At the r2SCAN level, intermetallic LaPd2Au10 in #69 shows a resistivity–mean free path product along the worst axis of 26.0 ×10⁻¹⁶ Ω m².

At the r2SCAN+rVV10 level, the palladium hafnium telluride Pd2HfTe3 in #11 shows a resistivity–mean free path product along the worst axis of 76.0 ×10⁻¹⁶ Ω m².

According to r2SCAN, intermetallic LaAl6 in #125 has a resistivity–mean free path product along the worst axis of 63.2 ×10⁻¹⁶ Ω m².

At the r2SCAN level, intermetallic NbNi5Zn2 in #139 shows a resistivity–mean free path product along the worst axis of 31.7 ×10⁻¹⁶ Ω m².

According to r2SCAN, intermetallic MgZr12Al3 in #123 has a resistivity–mean free path product along the worst axis of 17.7 ×10⁻¹⁶ Ω m².

At the r2SCAN level, La2MnIr4Ge3 in P-4m2 shows a resistivity–mean free path product along the worst axis of 42.7 ×10⁻¹⁶ Ω m².

According to r2SCAN+U, CaMn2PuO6 in Cm has a resistivity–mean free path product along the worst axis of 30.4 ×10⁻¹⁶ Ω m² and a current spin polarisation P of 100 %.

At the r2SCAN level, the indium tantalum sulfide InTaS2 in #194 shows a resistivity–mean free path product along the worst axis of 38.9 ×10⁻¹⁶ Ω m².

At the r2SCAN level, CaMgGa4 in P-6m2 shows a resistivity–mean free path product along the worst axis of 50.3 ×10⁻¹⁶ Ω m².

At the r2SCAN level, the strontium gallium germanide Sr3Ga2Ge2 in #12 shows a resistivity–mean free path product along the worst axis of 60.5 ×10⁻¹⁶ Ω m².

According to r2SCAN, the barium magnesium silver arsenide BaMgAgAs2 in #119 has a resistivity–mean free path product along the worst axis of 27.8 ×10⁻¹⁶ Ω m².

According to r2SCAN, Ti2Ge in P4/nmm has a resistivity–mean free path product along the worst axis of 27.5 ×10⁻¹⁶ Ω m².

According to r2SCAN, intermetallic BaLa5Zn4 in #123 has a resistivity–mean free path product along the worst axis of 55.7 ×10⁻¹⁶ Ω m² and a current spin polarisation P of -2 %.

According to r2SCAN, intermetallic ZrAuGa in #187 has a resistivity–mean free path product along the worst axis of 41.7 ×10⁻¹⁶ Ω m².

According to r2SCAN+rVV10, Ba10O3Sb4 in #139 has a resistivity–mean free path product along the worst axis of 203 ×10⁻¹⁶ Ω m².

According to r2SCAN, intermetallic U2Ru2Sn in #127 has a resistivity–mean free path product along the worst axis of 25.0 ×10⁻¹⁶ Ω m² and a current spin polarisation P of -44 %.

According to r2SCAN+rVV10, La3NSb in #65 has a resistivity–mean free path product along the worst axis of 41.1 ×10⁻¹⁶ Ω m².

At the r2SCAN level, the ruthenium zirconium silicide Ru2ZrSi in #63 shows a resistivity–mean free path product along the worst axis of 18.7 ×10⁻¹⁶ Ω m².

According to r2SCAN+U, the europium americium molybdenum oxide Eu2AmMoO6 in #2 has a resistivity–mean free path product along the worst axis of 125 ×10⁻¹⁶ Ω m² and a current spin polarisation P of 100 %.

At the r2SCAN+rVV10 level, SbSe3Sn2 in #71 shows a resistivity–mean free path product along the worst axis of 40.3 ×10⁻¹⁶ Ω m².

According to r2SCAN, the scandium aluminum silicide Sc2Al3Si2 in #12 has a resistivity–mean free path product along the worst axis of 19.2 ×10⁻¹⁶ Ω m².

According to r2SCAN, intermetallic Ni2PtCu in #65 has a resistivity–mean free path product along the worst axis of 8.83 ×10⁻¹⁶ Ω m² and a current spin polarisation P of 8 %.

At the r2SCAN level, intermetallic NiPd4Al in #65 shows a resistivity–mean free path product along the worst axis of 25.7 ×10⁻¹⁶ Ω m².

At the r2SCAN+rVV10 level, intermetallic MgBi in #12 shows a resistivity–mean free path product along the worst axis of 98.4 ×10⁻¹⁶ Ω m².